First-principles data

At the HSE06 on r2SCAN geometries level, an In atom (bonded to 5 O; 3.67 Å from the defect) at interstitial H (charge -1; as H on metal; nearest metals Ga at 1.6 Å, Ga at 1.8 Å, Ga at 2.6 Å, Zn at 2.7 Å and Zn at 3.4 Å) in amorphous InGaZnO4 of low density (5.24 g/cm³) (remark: such values missed their lab check, which had only other elements; a learned potential made the glass; usually not the lowest form at this charge) shows a quadrupole coupling C_Q of ¹¹⁵In of -310 MHz.
According to optB88-vdW//rev-vdW-DF2, the elementary step BH2Cl* + * → BHCl* + H* on W(110) (remark: not checked against measurements) has a reaction energy (each species adsorbed separately) of -0.01 eV.
According to HSE, V_O near the interfaces of a ZrO2/SiO2 bilayer on Si(001) (Si(001)/a-SiO2 interface 1, upper Si face, 2.2 Å inside the SiO2, site with 2 nearest-neighbor Si) (remark: one site in one model) has a net spin moment (charge state +2) of 0.00 μB and a shortest distance across the vacancy, Si-Si (charge state +2) of 4.00 Å.
According to CCSD(T)//ωB97X-D3(BJ), the gas-phase dissociative electron attachment e⁻ + ZnCl(OSiH3) → Zn(OSiH3)⁻ + Cl (remark: not checked against measurements) has a thermochemical threshold energy at 0 K of 2.42 eV.
At the r2SCAN ΔSCF on r2SCAN+rVV10 geometries level, a surface Al atom (bonded to 5 O; 1.5 Å below the adsorbate-free surface's top heavy atom; one of 2 alike) beside reacted SiHCl3 (split into Cl2HSi (on Al and O) and Cl (on Al)) on pristine α-Al2O3(0001) (coverage 0.73 × 10¹⁴ cm⁻²) (remark: its lab check passed, but had no case like this; other products may be lower) shows a core-level Al 2p3/2 binding-energy shift (relative to the substrate's own line) of 0.19 eV, an initial-state part of the Al 2p3/2 shift (relative to the substrate's own line) of 0.06 eV and a final-state (screening) part of the Al 2p3/2 shift (relative to the substrate's own line) of 0.13 eV.
According to HSE06 ΔSCF on r2SCAN geometries, an O atom (of a hydroxyl; neighbours In at 2.24 Å (which has 5 O), In at 2.35 Å (6 O), In at 2.48 Å (4 O); H at 0.968 Å; 0.97 Å from the defect) at interstitial H (charge -1; as a hydroxyl; nearest metals In at 2.7 Å, In at 2.8 Å, In at 2.9 Å, Ga at 2.9 Å and Ga at 2.9 Å) in amorphous In-Ga-Zn-O (In:Ga:Zn = 2:1:1) (remark: a learned potential made the glass; metals trap two of the electrons, and in HSE06 such forms are almost never as stable as charge +1; includes a lasting rearrangement of the glass; without the cell's charged background, about 0.2 eV higher per unit of positive charge) has a core-level O 1s binding-energy shift (relative to its element's mean in the defect-free film) of 1.56 eV.
According to ωB97M-V//ωB97X-D3(BJ), gas-phase ligand exchange between Zn(C2H5)2 and Al(CH3)3 to form Zn(C2H5)(CH3) and Al(C2H5)(CH3)2 (remark: not checked against measurements) has a reaction enthalpy at 298 K of -3.6 kJ/mol, a Gibbs energy of reaction at 100 °C and 1 bar of -8.5 kJ/mol, a Gibbs energy of reaction at 200 °C and 1 bar of -9.9 kJ/mol, a Gibbs energy of reaction at 300 °C and 1 bar of -11.3 kJ/mol and a Gibbs energy of reaction at 400 °C and 1 bar of -12.7 kJ/mol.
At the r²SCAN level, BaMg2 in P63/mmc (r2SCAN structure) shows a product ρλ of resistivity and mean free path (constant mean free path, along a) of 18.2 ×10⁻¹⁶ Ω m², a product ρλ of resistivity and mean free path (constant mean free path, along c) of 54.4 ×10⁻¹⁶ Ω m² and a product ρλ of resistivity and mean free path (constant mean free path, from the conductivity's mean over directions) of 23.3 ×10⁻¹⁶ Ω m².
At the r2SCAN on r2SCAN+rVV10 geometries level, a surface Ru atom (bonded to H, O and 9 Ru; 1.1 Å below the adsorbate-free surface's top heavy atom; one of 6 alike) beside reacted trisilylamine (split into H4NSi3 (on O and Ru) and 5 × H (on Ru)) on Ru(0001)-p(2×2)-O (θ = 1/4, hcp sites) (coverage 0.99 × 10¹⁴ cm⁻²) (remark: other products may be lower) shows a Bader charge of Ru (ground state) of 0.28 e and a Bader charge of Ru (with the core hole, counting its charge) of -0.04 e.
According to r2SCAN + a Boltzmann size-effect model, ZrNi2Si2 in I4/mmm ((100)-oriented single crystal, current in the (100) plane at 90° to [010], completely diffuse boundary scattering at the surfaces) (remark: not checked against measurements; its bulk resistivity comes from a calculation that missed its lab check) has a thin-film resistivity at 295 K (5 nm thick) of 14.0 μΩ cm, a thin-film resistivity at 295 K (10 nm thick) of 11.5 μΩ cm and a thin-film resistivity at 295 K (20 nm thick) of 10.0 μΩ cm.
At the DFT-LDA level, a 3-layer stack of BN in Ab Bc Ca stacking (stacking listed bottom to top, anions in uppercase) (remark: not checked against measurements) shows a computed band gap of 4.1 eV.
According to PBE0-D3(BJ)//ωB97X-D3(BJ), the gas-phase dissociative ionization e⁻ + NHSiMe3 → (CH3)2SiNH + CH3⁺ + 2 e⁻ (parent molecule: trimethylsilylaminyl radical) (remark: not checked against measurements) has a thermochemical threshold energy at 0 K of 11.86 eV.
According to HSE, sodium diffusing interstitially in bixbyite yttria (path: the lowest for long-range travel, charge +1) (remark: a rival form or path lies close; not checked against measurements) has a migration volume (positive if pressure raises the barrier) of 3.8 Å³, a slope of the migration barrier with tensile biaxial strain in the (001) plane (minimum over orientations) of -51 meV/%, a slope of the migration barrier with tensile biaxial strain in the (001) plane (maximum over orientations) of -15 meV/%, a slope of the migration barrier with tensile strain under uniaxial stress along [110] (minimum over orientations) of -61 meV/% and a slope of the migration barrier with tensile strain under uniaxial stress along [110] (maximum over orientations) of 38 meV/%.
At the RPBE level, gallium(III) nitride (GaN) in P6_3mc (hexagonal wurtzite, one-dimensional strain perpendicular to (0001), lateral cell dimensions kept constant) (remark: not checked against measurements) shows an ideal strength in uniaxial strain (first peak of the true stress) of 25.4 GPa and an engineering tensile strain at the peak stress of 12 %.
At the ωB97M-V//ωB97X-D3(BJ) level, the gas-phase dissociation HN3⁻ → N2 + NH⁻ (parent molecule: hydrazoic acid) (remark: not checked against measurements; the ion is at best metastable) shows a dissociation energy at 0 K of 0.25 eV.
At the GGA-PBEsol level, the band of the umbrella of CH3 bonded to Ga (2 modes per cell) at the reacting site after the step O-H* + GaMe3 → O-GaMe2* + CH4 on α-cristobalite SiO2(101) with 4.9 single silanols per nm² (1.6 nm² cell) (remark: not checked against measurements; the product may have lower forms) shows an infrared intensity (per cell, field normal to the surface) of 5.0 km/mol.
According to r2SCAN with semicore states, a Zn atom (bonded to 4 O at 1.87 to 2.08 Å) in indium zinc oxide (amorphous, 1 In per 5 Zn) (sample 1, generated by quenching, no defect introduced) (remark: such values missed their lab check; a learned potential made the glass) has a quadrupole coupling C_Q of ⁶⁷Zn of 26.5 MHz.
According to r2SCAN-D4//ωB97X-D3(BJ), the gas-phase dissociative ionization e⁻ + MgCpH → MgCp⁺ + H + 2 e⁻ (remark: not checked against measurements) has a thermochemical threshold energy at 0 K of 9.52 eV.
According to r2SCAN+rVV10, layered hexagonal Al0.75Sc0.25N with Ge donors on 12.5% of the cation sublattice and compensating metal-site vacancies on 4.17% of it, flat layers imposed (no applied stress, one SQS realization with cell contents Al28Sc12Ge6N48) (remark: not checked against measurements) has an energy relative to the wurtzite phase of 153.2 meV per formula unit.
At the r2SCAN+rVV10 level, the reaction Si-N + NH3 → Si-NH2 + H-N of one molecule with one Si-N bond in a-SiBCN (8 at.% H, Si28B24N54C8H10 supercell) (at one 1.84 Å bond picked for a low transition state and for a low product, with the attacked Si bonded to 4 N, and the leaving N to 3 Si at angles of 108° and 129° to the bond, with the molecule beside it, before it reacts) (remark: the glass is a bond-switching model) shows a Bader charge of the attacked Si of 3.07 e, a Bader charge of the leaving N of -2.27 e, a Bader charge of the molecule's N of -1.35 e and a Bader charge of the transferred H of 0.46 e.
According to HISS, a regular Si-Si bond near the SiO2/Si(001) interface (model 2) (located in Si, interface 1 at a distance of 1.9 Å) (remark: one site in one model; shallow levels aren't counted) has a stable charge across the gap of Si of 0.00 e.
At the ωB97M-V/SMD//B3LYP-D4 level, the etch reaction of GeH2(GeH3)-GeH3 with NH4⁺/HF2⁻ (germanium cluster model, Ge-Ge bond breaking, aqueous) (microsolvated by 3 additional H2O, c(preassociated etchant) = 1 mol/L, direct path without an adduct) (remark: this method missed its lab check; in ωB97M-V/SMD it lies below a neighboring minimum, so is no barrier from that side) shows a Gibbs energy of the third transition state relative to the separated reactants (H transfer, 25 °C) of 148.8 kJ/mol.
At the GGA-PBEsol level, nitrogen at an interstitial site in Ni2Al3 in P-3m1 (remark: not checked against measurements) shows a formation energy relative to that of N's most stable site (extreme Ni-rich limit, where a native defect costs no energy) of 0.00 eV, a formation energy relative to that of N's most stable site (extreme Al-rich limit, where a native defect costs no energy) of 0.82 eV and a formation energy relative to that of N's most stable site (chemical potentials midway between their two extremes) of 0.36 eV.
According to transition-state theory on RPBE//r2SCAN+rVV10, the reaction H* + H* → H2(g) (recombinative desorption) at the two atoms of one dimer (Si-H and Si-H) on Si monolayer on Ge(001)-(2×1), bare except at the reaction site (2.56 nm² supercell) (remark: r2SCAN+rVV10 missed its lab check on barriers) has a log10 of the rate constant of crossing the barrier in s⁻¹ (300 °C) of -5.9, a log10 of the rate constant of crossing the barrier in s⁻¹ (400 °C) of -3.0 and a log10 of the rate constant of crossing the barrier in s⁻¹ (500 °C) of -0.8.
According to HSE, Al replacing Hf in the TaN(001) / a-HfO2 / TaN(001) stack (in the a-HfO2 dielectric, 8.9 Å from the terminating plane of the electrode at interface 2, first shell of 6 O, density per area 8.0×10¹³ cm⁻²) (remark: one site in one model; the defect moves or rebonds away from this site; includes a wider rearrangement of the stack; far spins add noise; a hybrid's energy for a metal is a doubtful reference; not checked against measurements) has a formation energy at the electrode's Fermi level (against fcc Al and hcp Hf) of 0.88 eV.
At the r²SCAN level, a Zn atom (bonded to 4 O; 3.95 Å from the defect) at interstitial H (charge -1; as H on metal; nearest metals Ga at 1.6 Å, Zn at 2.1 Å, Zn at 3.0 Å, In at 3.2 Å and Zn at 3.3 Å) in amorphous In-Ga-Zn-O (In:Ga:Zn = 1:1:2) (remark: such values missed their lab check; a learned potential made the glass; usually not the lowest form at this charge; includes a lasting rearrangement of the glass) shows a quadrupole coupling C_Q of ⁶⁷Zn of -23.5 MHz and a field-gradient asymmetry η of 0.80.
At the r²SCAN level, an O vacancy (charge +1; the missing O was bonded to 1 In and 2 Zn; nearest metals Zn at 1.7 Å, Zn at 1.9 Å, In at 2.4 Å, In at 3.4 Å and Zn at 3.6 Å) in indium zinc oxide (amorphous, 1 In per 1 Zn) (remark: not checked against measurements; a learned potential made the glass; it may ionize in a larger cell; this form is never the stable one in HSE06) shows a standard deviation of the whole ESR pattern from In, Ga and H hyperfine splittings of 18.5 mT, a standard deviation of the whole ESR pattern from In, Ga and H hyperfine splittings (without the nucleus that adds most) of 14.4 mT and a participation ratio of the spin (as a share of a cell of about 160 atoms) of 0.054.
At the r2SCAN+rVV10 level, Ca_Al at the 180° domain wall parallel to (11-20) in hexagonal wurtzite AlN (armchair inversion domain boundary, charge state -1, one defect per 107 Å² of wall area) (remark: not checked against measurements; uncorrected for its images' field, which can attract the wall) shows a binding energy to the wall (positive if they attract) of 0.045 eV and a size of its energy difference between the two domains of 0.000 eV.
At the ωB97M-V//ωB97X-D3(BJ) level, the gas-phase dissociation TiF3(NMe2)⁺ → TiF2(NMe2)⁺ + F (remark: not checked against measurements) shows a dissociation energy at 0 K of 4.52 eV.
At the rev-vdW-DF2 level, the band of the umbrella of CH3 bonded to Si (3 modes per cell) at the reacting site after the step O-H* + SiMe3(NMe2) → O-SiMe3* + HNMe2 on hydroxylated m-ZrO2(-111) (4.5 μ-OH per nm²) (1.3 nm² surface cell) (remark: not checked against measurements; the product may have lower forms) shows an infrared intensity (per cell, field normal to the surface) of 17 km/mol.
At the r²SCAN level, boron incorporated on the nitrogen sublattice in wurtzite aluminum nitride (charge state -2) shows an on-site force constant of B (softest direction) of 20.3 eV/Å², an on-site force constant of B (intermediate direction) of 28.1 eV/Å² and an on-site force constant of B (stiffest direction) of 28.1 eV/Å².
According to transition-state theory on optB88-vdW//r2SCAN+rVV10, the reaction Ru(cymene)(chd) → Ru(cymene)* + chd (Ru(cymene)(chd) = (1,3-cyclohexadiene)(p-cymene)ruthenium) on amorphous Si3N4, surface groups: 4.3 NH2/nm² + 4.3 NH/nm² (1.16 nm² supercell, gas pressure 10 Pa) (remark: r2SCAN+rVV10 missed its lab check on sticking probabilities; a lower path may exist; its edge-sharing tetrahedra may be unusually reactive; one patch of a glass that a learned potential made; the slab has a lower form; with estimated vibrations) has a log10 of the rate constant of the reaction from the adsorbed state in s⁻¹ (250 °C) of -12.7.